| Formula | Symmetry | Case | Functional | Density of states within about 0.2 eV of the Fermi level [states/eV per atom] | Energy relative to the unstrained cell [meV/atom] | Mean in-plane stress, positive in tension [GPa] |
|---|---|---|---|---|---|---|
| Pb₂ZrTaO₆ | P4/mmm, #123 | -0.75% biaxial strain in the (001) plane | PBEsol | 0.431 | 2.158 | -2.986 |